amorphous SiO2 with 4.1 OH per nm², carrying the product of O-H* + Ru(PhEt)(Et-chd) → O-Ru(PhEt)(Et-chd·H)*, H2 adsorbed, 1.45 nm² cell
functional: transition-state theory on optB88-vdW//r2SCAN+rVV10
remark: not checked against measurements; one patch of a glass that a learned potential made; the precursor's own reaction is doubtful; the slab has a lower form
log10(k_des/s⁻¹) for molecular desorption at 150 °C: 12.9
log10(k_des/s⁻¹) for molecular desorption at 250 °C: 12.9
log10(k_des/s⁻¹) for molecular desorption at 350 °C: 13.0
log10(k_des/s⁻¹) for molecular desorption at 450 °C: 12.9